DFT results

* Ga4Te3Se [P3m1], at 3 GPa: PET-OMat-S+D3(BJ) (machine-learned potential) (remark: without LO-TO splitting) highest optical phonon frequency at Γ 299 cm^-1
* Zn2STe [P3m1], +3% uniaxial strain parallel to [11-20]: PBEsol theoretical Eg^dir 0.282 eV
* MgCd4Se4S [P1]: r²SCAN atomic volume 27.6 Å^3/atom
* intermetallic Ca2Au [I4/mmm]: LDA (remark: doubtful) near-Fermi-level density of states (DOS, window half-width ≈ 0.2 eV) 0.711 states/eV per atom, average Fermi velocity 5.121 10⁵ m/s
* MnCoNiMg [F-43m]: PET-OMat-S (machine-learned potential) formation energy per atom -0.03 eV/atom
* SnPbTi2O6 (tin lead titanium oxide) [I4mm]: MACE-MPA-0+D3(BJ) (machine-learned potential) aggregate shear-wave velocity VS 2.305 km/s, ΘD (elastic) 316.0 K
* intermetallic SrMgPdSn2 [F222]: r²SCAN near-Fermi-level density of states (DOS, window half-width ≈ 0.4 eV) 0.416 states/eV per atom, ω_max(Γ) of the simulation cell 266.1 cm^-1
* intermetallic Rh2MnAl [P4/mmm]: HISS near-Fermi-level density of states (DOS, window half-width ≈ 0.2 eV) 0.194 states/eV per atom, spin polarization near the Fermi level -18.44 %, largest atomic spin magnetic moment 4.315 μ_B
* BiAsS3 [Pmn21]: r²SCAN+D3(BJ) formation energy per atom -0.31 eV/atom
* CaCdSn3O8 (calcium cadmium tin oxide) [Cm], with the lattice vectors of SrCaSn3O8: r²SCAN low-frequency dielectric constant 11.3
* NaTlS2 (sodium thallium sulfide) [R-3m]: PBEsol atomic volume 21.9 Å^3/atom
* MgInBr2Cl [P4/mmm], +3% [110] uniaxial strain, lateral dimensions fixed: SevenNet-0 (machine-learned potential) (remark: without LO-TO splitting) highest optical phonon frequency at Γ 269 cm^-1
* Li7TaO6 (lithium tantalum oxide) [R3]: r²SCAN atomic volume 9.1 Å^3/atom
* KSrRhH6 (potassium strontium rhodium hydride) [F-43m]: PET-OMAD-S (machine-learned potential) formation energy per atom -0.53 eV/atom
* Sr4As2N [I4/mmm]: r²SCAN atomic volume 28.3 Å^3/atom
* Zn3HgSe4 (zinc mercury selenide) [P-43m]: r²SCAN atomic volume 24.3 Å^3/atom